{"formula": "Bi₂FO₄Y", "sg": "P4/mmm, No. 123", "xc": "r²SCAN", "mean Bader basin volume (Y) [Å³]": 11.8, "mean Bader basin volume (Bi) [Å³]": 20.3, "mean Bader basin volume (O) [Å³]": 13.2, "mean Bader basin volume (F) [Å³]": 18.2}
{"formula": "Chevrel-phase CuMo₃S₄", "sg": "P1̄, No. 2", "xc": "r²SCAN", "mean Bader basin volume (Cu) [Å³]": 13.0, "mean Bader basin volume (Mo) [Å³]": 13.1, "mean Bader basin volume (S) [Å³]": 21.1}
{"formula": "Sc3Ni2Zn4", "sg": "C2/m", "xc": "r²SCAN", "mean Bader basin volume (Sc) [Å³]": 11.4, "mean Bader basin volume (Ni) [Å³]": 18.7, "mean Bader basin volume (Zn) [Å³]": 17.9}
{"formula": "Rb2NaCmBr6", "sg": "Fm-3m", "xc": "r2SCAN+rVV10", "mean Bader basin volume (Rb) [Å³]": 33.6, "mean Bader basin volume (Na) [Å³]": 8.6, "mean Bader basin volume (Cm) [Å³]": 19.4, "mean Bader basin volume (Br) [Å³]": 43.2}
{"formula": "Sc3InSe", "sg": "P21/m", "xc": "r²SCAN", "mean Bader basin volume (Sc) [Å³]": 14.8, "mean Bader basin volume (In) [Å³]": 35.2, "mean Bader basin volume (Se) [Å³]": 31.3}
{"formula": "BaMg₆Y", "sg": "P6̄m2, No. 187", "xc": "r²SCAN", "mean Bader basin volume (Ba) [Å³]": 31.0, "mean Bader basin volume (Y) [Å³]": 24.7, "mean Bader basin volume (Mg) [Å³]": 28.4}
{"formula": "ScCu2", "sg": "I4/mmm", "xc": "r²SCAN", "mean Bader basin volume (Sc) [Å³]": 10.7, "mean Bader basin volume (Cu) [Å³]": 16.9}
{"formula": "Sc₃Se₂Y", "sg": "C2/m, No. 12", "xc": "r²SCAN", "mean Bader basin volume (Y) [Å³]": 16.9, "mean Bader basin volume (Sc) [Å³]": 19.8, "mean Bader basin volume (Se) [Å³]": 30.0}
{"formula": "C15H13BrO4", "sg": "P-1", "xc": "r2SCAN+rVV10", "mean Bader basin volume (C) [Å³]": 8.9, "mean Bader basin volume (H) [Å³]": 6.2, "mean Bader basin volume (O) [Å³]": 15.6, "mean Bader basin volume (Br) [Å³]": 34.0}
{"formula": "RhZnZr₄", "sg": "P4/mmm, No. 123", "xc": "r²SCAN", "mean Bader basin volume (Zr) [Å³]": 18.2, "mean Bader basin volume (Rh) [Å³]": 23.4, "mean Bader basin volume (Zn) [Å³]": 21.1}
{"formula": "Br₂FTi", "sg": "Immm, No. 71", "xc": "r2SCAN+U+rVV10", "mean Bader basin volume (Ti) [Å³]": 9.5, "mean Bader basin volume (Br) [Å³]": 34.6, "mean Bader basin volume (F) [Å³]": 14.0}
{"formula": "Mg₈Sc₂Y", "sg": "C2/m, No. 12", "xc": "r²SCAN", "mean Bader basin volume (Y) [Å³]": 23.9, "mean Bader basin volume (Sc) [Å³]": 19.2, "mean Bader basin volume (Mg) [Å³]": 24.9}
{"formula": "CaPdTe", "sg": "P6₃mc, No. 186", "xc": "r²SCAN", "mean Bader basin volume (Ca) [Å³]": 14.3, "mean Bader basin volume (Pd) [Å³]": 24.7, "mean Bader basin volume (Te) [Å³]": 33.3}
{"formula": "LiAcPuTe3", "sg": "P21/m", "xc": "r2SCAN+rVV10", "mean Bader basin volume (Li) [Å³]": 3.8, "mean Bader basin volume (Ac) [Å³]": 27.9, "mean Bader basin volume (Pu) [Å³]": 24.4, "mean Bader basin volume (Te) [Å³]": 46.8}
{"formula": "C₃NTa₄", "sg": "Pm3̄m, No. 221", "xc": "r²SCAN", "mean Bader basin volume (Ta) [Å³]": 10.7, "mean Bader basin volume (C) [Å³]": 11.5, "mean Bader basin volume (N) [Å³]": 10.5}
{"formula": "C₈H₁₄O₁₀S₂", "sg": "P2₁, No. 4", "xc": "r2SCAN+rVV10", "mean Bader basin volume (C) [Å³]": 7.5, "mean Bader basin volume (H) [Å³]": 5.3, "mean Bader basin volume (O) [Å³]": 16.4, "mean Bader basin volume (S) [Å³]": 5.4}
{"formula": "MgIn5Sn2", "sg": "Pbam", "xc": "r²SCAN", "mean Bader basin volume (Mg) [Å³]": 8.9, "mean Bader basin volume (In) [Å³]": 26.6, "mean Bader basin volume (Sn) [Å³]": 31.5}
{"formula": "Co₂Ir₂Ni", "sg": "P1̄, No. 2", "xc": "r²SCAN", "mean Bader basin volume (Co) [Å³]": 10.0, "mean Bader basin volume (Ni) [Å³]": 10.4, "mean Bader basin volume (Ir) [Å³]": 15.5}
{"formula": "LaFeSi", "sg": "Pnma", "xc": "r²SCAN", "mean Bader basin volume (La) [Å³]": 21.5, "mean Bader basin volume (Fe) [Å³]": 15.4, "mean Bader basin volume (Si) [Å³]": 21.9}
{"formula": "Ir₃Si₂Y₃", "sg": "Pnma, No. 62", "xc": "r²SCAN", "mean Bader basin volume (Y) [Å³]": 15.0, "mean Bader basin volume (Ir) [Å³]": 27.4, "mean Bader basin volume (Si) [Å³]": 13.3}
{"formula": "FeRuTiV", "sg": "P4mm, No. 99", "xc": "r²SCAN", "mean Bader basin volume (Ti) [Å³]": 9.5, "mean Bader basin volume (V) [Å³]": 10.1, "mean Bader basin volume (Fe) [Å³]": 15.1, "mean Bader basin volume (Ru) [Å³]": 18.8}
{"formula": "O₂Sb₃Sr₆", "sg": "I4/mmm, No. 139", "xc": "r2SCAN+rVV10", "mean Bader basin volume (Sr) [Å³]": 20.1, "mean Bader basin volume (Sb) [Å³]": 56.4, "mean Bader basin volume (O) [Å³]": 18.7}
{"formula": "La₃PtRu", "sg": "P2₁/c, No. 14", "xc": "r²SCAN", "mean Bader basin volume (La) [Å³]": 26.3, "mean Bader basin volume (Ru) [Å³]": 28.6, "mean Bader basin volume (Pt) [Å³]": 33.7}
{"formula": "Fe2CrGe", "sg": "F-43m", "xc": "r²SCAN", "mean Bader basin volume (Fe) [Å³]": 11.8, "mean Bader basin volume (Cr) [Å³]": 10.8, "mean Bader basin volume (Ge) [Å³]": 15.6}